Simulation summary

| Formula | Space group | System | Functional | Remark | Result |
|---|---|---|---|---|---|
| indium tin oxide (In₄Sn₃O₁₂) | P1 | point defect Al_{Sn}, on the 1a site, fractional coordinates 0.4, 0.69, 0.86 | r2SCAN with HSE06 band edges | - | unpaired electrons (charge +3) 0.00; unpaired electrons (charge +2) 1; unpaired electrons (charge +1) 0.00; unpaired electrons (charge 0) 1; unpaired electrons (charge -1) 0.00 |
| Ti₃GeO₈ | C222 | point defect Ti_{Ge} | r2SCAN with HSE06 band edges | Its formation energy is below zero at every Fermi level, so either the crystal takes up this defect in bulk, or a competing phase that would limit it isn't listed | unpaired electrons (charge +3) 1; unpaired electrons (charge +2) 0.00; unpaired electrons (charge 0) 0.00 |
| Ti₂O(PO₄)₂ | P1̄ | point defect V_{Ti}, 2i Wyckoff site with reduced coordinates (0.14, 0.38, 0.31) | r2SCAN with HSE06 band edges | - | unpaired electrons (charge +2) 0.00; unpaired electrons (charge +1) 1; unpaired electrons (charge 0) 0.00; unpaired electrons (charge -1) 1; unpaired electrons (charge -2) 0.00; unpaired electrons (charge -3) 1 |
| barium yttrium tantalum oxide (Ba₂YTaO₆) | I4/m | point defect W_{Ta} | r2SCAN with HSE06 band edges | further charges may be stable | unpaired electrons (charge +1) 0.00; unpaired electrons (charge 0) 1; unpaired electrons (charge -1) 2; unpaired electrons (charge -2) 3 |
| CaGaO(BO₃) | Ccc2 | point defect Oᵢ | r2SCAN with HSE06 band edges | - | unpaired electrons (charge +1) 1; unpaired electrons (charge 0) 0.00; unpaired electrons (charge -1) 1; unpaired electrons (charge -2) 0.00 |
| calcium oxide (CaO₂) | C2/c | point defect V_{O} | r2SCAN with HSE06 band edges | - | unpaired electrons (charge 0) 0.00; unpaired electrons (charge -1) 1; unpaired electrons (charge -2) 0.00 |
| TlLaGeSe₄ | Pbca | point defect N_{Se}, multiplicity 8, Wyckoff letter c, fractional position 0.09, 0.66, 0.7 | r2SCAN+rVV10 with HSE06 band edges | - | unpaired electrons (charge +1) 0.00; unpaired electrons (charge 0) 1; unpaired electrons (charge -1) 0.00 |
| Ag2SiSe3 | P21/c | As on Se's site, site 4e at 0.34 0.18 0.02 | r2SCAN with HSE06 band edges | - | unpaired electrons (charge 0) 1; unpaired electrons (charge -1) 0.00 |
| magnesium beryllium sulfide (MgBeS₂) | I4̄2d | point defect Cl_{S} | r2SCAN with HSE06 band edges | further charges may be stable | unpaired electrons (charge +1) 0.00; unpaired electrons (charge 0) 1 |
| barium indium selenide (BaIn₂Se₄) | Fddd | point defect V_{Se}, Wyck. 32h, x/a = 0.0, y/b = 0.25, z/c = 0.66 | r2SCAN+rVV10 with HSE06 band edges | further charges may be stable | unpaired electrons (charge +2) 0.00; unpaired electrons (charge 0) 0.00; unpaired electrons (charge -1) 1; unpaired electrons (charge -2) 0.00 |
| CdGaON | Pca2₁ | point defect V_{Cd} | r2SCAN with HSE06 band edges | - | unpaired electrons (charge -1) 1; unpaired electrons (charge -2) 0.00 |
| TiSn2O4 | P42/mbc | Al on Ti's site | r2SCAN with HSE06 band edges | further charges may be stable | unpaired electrons (charge 0) 1; unpaired electrons (charge -1) 0.00 |
| pyrope (Mg₃Al₂Si₃O₁₂) | - | point defect Si_{Al} | r2SCAN with HSE06 band edges | further charges may be stable | unpaired electrons (charge +1) 0.00; unpaired electrons (charge 0) 1 |
| distorted perovskite CaHfS₃ | - | point defect Hfᵢ | r2SCAN with HSE06 band edges | further charges may be stable | unpaired electrons (charge +4) 0.00; unpaired electrons (charge +3) 1; unpaired electrons (charge +1) 1; unpaired electrons (charge 0) 0.00 |
| BaSiO3 | R-3m | N on O's site, site 9e at 0.5 0 0 | r2SCAN with HSE06 band edges | - | unpaired electrons (charge +1) 2; unpaired electrons (charge 0) 1; unpaired electrons (charge -1) 0.00 |
| Ag2InGaS4 | I-4 | Mg on Ga's site | r2SCAN with HSE06 band edges | - | unpaired electrons (charge 0) 1; unpaired electrons (charge -1) 0.00 |
| barium gallium selenide (BaGa₂Se₄) | Cccm | point defect V_{Ga} | r2SCAN+rVV10 with HSE06 band edges | - | unpaired electrons (charge +2) 1; unpaired electrons (charge +1) 0.00; unpaired electrons (charge 0) 1; unpaired electrons (charge -1) 0.00; unpaired electrons (charge -2) 1; unpaired electrons (charge -3) 0.00 |
| yttrium indium fluoride (YInF₆) | Fm3̄m | point defect S_{F} | r2SCAN with HSE06 band edges | further charges may be stable | unpaired electrons (charge +3) 0.00; unpaired electrons (charge +2) 1; unpaired electrons (charge +1) 0.00; unpaired electrons (charge 0) 1; unpaired electrons (charge -1) 0.00 |
| calcium bismuth vanadium oxide (CaBi₆V₄O₂₀) | P1̄ | antisite vanadium on the bismuth sublattice, 2i Wyckoff site with reduced coordinates (0.2, 0.71, 0.67) | r2SCAN with HSE06 band edges | - | unpaired electrons (charge +2) 0.00; unpaired electrons (charge +1) 1; unpaired electrons (charge 0) 2; unpaired electrons (charge -1) 3; unpaired electrons (charge -2) 4 |
| R-Nb₂O₅ | - | point defect C_{O}, on the 2a site, fractional coordinates 0, 0, 0 | r2SCAN with HSE06 band edges | - | unpaired electrons (charge +4) 0.00; unpaired electrons (charge +3) 1; unpaired electrons (charge +2) 0.00; unpaired electrons (charge 0) 0.00; unpaired electrons (charge -2) 0.00 |
| ordered Ga₀.₈₇₅Al₀.₁₂₅P | F4̄3m | point defect Pᵢ | r2SCAN with HSE06 band edges | - | unpaired electrons (charge +1) 0.00; unpaired electrons (charge 0) 1; unpaired electrons (charge -1) 0.00 |
| barium hafnium fluoride (Ba₃HfF₁₀) | Cmcm | point defect Hfᵢ | r2SCAN with HSE06 band edges | - | unpaired electrons (charge +4) 0.00; unpaired electrons (charge +2) 0.00; unpaired electrons (charge +1) 1; unpaired electrons (charge 0) 0.00; unpaired electrons (charge -1) 1 |
| stannite Cu2ZnGeS4 | I-42m | Sb on Ge's site | r2SCAN with HSE06 band edges | - | unpaired electrons (charge +1) 0.00; unpaired electrons (charge 0) 1; unpaired electrons (charge -1) 0.00 |
| LaNbO4 | I41/a | N on O's site | r2SCAN with HSE06 band edges | further charges may be stable | unpaired electrons (charge +3) 0.00; unpaired electrons (charge +2) 1; unpaired electrons (charge 0) 1; unpaired electrons (charge -1) 0.00 |
| β-Li₃TaO₄ | C2/c | point defect Li_{Ta} | r2SCAN with HSE06 band edges | - | unpaired electrons (charge +3) 1; unpaired electrons (charge +2) 0.00; unpaired electrons (charge +1) 1; unpaired electrons (charge 0) 0.00; unpaired electrons (charge -1) 1; unpaired electrons (charge -2) 0.00 |
| HP-clinoenstatite MgSiO₃ | - | point defect P_{Si} | r2SCAN with HSE06 band edges | - | unpaired electrons (charge +1) 0.00; unpaired electrons (charge 0) 1; unpaired electrons (charge -1) 0.00 |
| double perovskite Sr₂YTaO₆ | - | point defect V_{Y} | r2SCAN with HSE06 band edges | further charges may be stable | unpaired electrons (charge +3) 0.00; unpaired electrons (charge +2) 1; unpaired electrons (charge +1) 0.00; unpaired electrons (charge -2) 1; unpaired electrons (charge -3) 0.00 |
| Sr₄As₂O | I4/mmm | point defect Fe_{Sr}, multiplicity 4, Wyckoff letter c, fractional position 0, 0.5, 0 | r2SCAN+rVV10 with HSE06 band edges | - | unpaired electrons (charge +1) 5; unpaired electrons (charge 0) 4; unpaired electrons (charge -1) 3 |
| geikielite (MgTiO3) | R-3 | Mg on Ti's site | r2SCAN with HSE06 band edges | - | unpaired electrons (charge +1) 1; unpaired electrons (charge 0) 0.00; unpaired electrons (charge -1) 1; unpaired electrons (charge -2) 0.00 |
| silver copper aluminum telluride (AgCuAl₂Te₄) | I4̄2m | point defect Teᵢ | r2SCAN+rVV10 with HSE06 band edges | - | unpaired electrons (charge +1) 1; unpaired electrons (charge 0) 0.00 |
| hafnium niobium oxide (HfNb₃O₆) | R3̄ | point defect V_{O}, Wyckoff position 18f (0.02, 0.2, 0.67) | r2SCAN with HSE06 band edges | further charges may be stable | unpaired electrons (charge 0) 0.00; unpaired electrons (charge -1) 1; unpaired electrons (charge -2) 0.00 |
| alpha-GeS | - | point defect V_{S} | r2SCAN+rVV10 with HSE06 band edges | further charges may be stable | unpaired electrons (charge +2) 0.00; unpaired electrons (charge +1) 1; unpaired electrons (charge 0) 0.00; unpaired electrons (charge -1) 1; unpaired electrons (charge -2) 0.00 |